- MgCd2CoO4 (P3m1, no. 156): DFT (PBE) (remark: not the ground state) heat of formation -1.26 eV atom⁻¹
- B2 AgMg: DFT (r2SCAN) average DOS within approximately ±0.2 eV of the Fermi level 0.269 states/eV per atom, average v_F 13.27 10⁵ m/s
- GePt3S4 (Pmmm): DFT (PBE) (remark: doubtful: it includes the strain energy of another functional's geometry) heat of formation -0.24 eV atom⁻¹
- Cu (Fm-3m): MS2 compression modulus 195 GPa [observed: bulk modulus = 142 GPa (0 K)]